Computed values

compound; symmetry; system; method; remark; activation energy for V-vacancy-mediated diffusion at equilibrium under V-rich conditions, referenced to the most stable site [eV]; equilibrium Ea for N-vacancy-assisted diffusion from the ground-state site, V-rich [eV]; equilibrium Ea for V-vacancy-assisted diffusion from the ground-state site, N-rich [eV]; activation energy for N-vacancy-mediated diffusion at equilibrium under N-rich conditions, referenced to the most stable site [eV]
vanadium nitride; P-6m2, #187; Ga in solid solution, rich limits set by the pure elements or spontaneous vacancies, ignoring other compounds; RPBE on r2SCAN geometries; "the same calculation in r2SCAN missed its lab check; this route is in doubt"; 5.99; 5.07; 4.04; 10.91